MS-PBEl predicts that TiNiSi2 [Pmn21] (remark: doubtful: it includes the strain energy of another functional's geometry) has an energy of formation of -0.50 eV/atom. AM05 gives trirutile Bi₂MgO₆ (-1% biaxial strain in the (001) plane) an energy relative to the unstrained cell of 1.908 meV/atom and a mean in-plane stress, positive in tension of -2.088 GPa. MACE-MPA-0 (machine-learned potential) predicts that NbFe2In [Fm-3m] has a bulk modulus of 155 GPa. DFT (r2SCAN) predicts that rhombohedral HfNbO₆Pb₂ [R3m] has a volume of 13.9 Å³/atom.